Computed values

With DFT-r2SCAN, we obtain for TiNi6Al (P4/mmm) a volume of 11.2 Å³/atom.
Calculations on BaMgAgSn2 (I-4m2) with DFT-r2SCAN yield an electrons per atom (filled shells, Ba 5p) of 6.0, a band centre from the Fermi level (filled shells, Ba 5p) of -13.82 eV, an electrons per atom (filled shells, Ag 4d) of 9.8, a band centre from the Fermi level (filled shells, Ag 4d) of -4.82 eV, an electrons per atom (filled shells, Sn 5s) of 1.6 and a band centre from the Fermi level (filled shells, Sn 5s) of -7.39 eV.
With DFT-r2SCAN, we obtain for HfZr6Rh2 (C2/m) a field gradient Vzz (Hf) of -8.35 ×10²¹ V/m², a field gradient's asymmetry (Hf) of 0.19, a quadrupole coupling size (Hf) of 680 MHz, a highest NQR line (Hf) of 145 MHz, a field gradient Vzz (Rh) of -3.71 ×10²¹ V/m² and a field gradient's asymmetry (Rh) of 0.88.
Calculations on Rb2NaUF8 (I-4m2) with r²SCAN+U yield an energy above hull of 44 meV/atom and a density of 4.63 g/cm³.